crystal & space group & system & functional & surface energy [J/m²] \\
\hline
CoCs2F5 & P4/mmm & (101) face & DFT-r2SCAN & 0.3 \\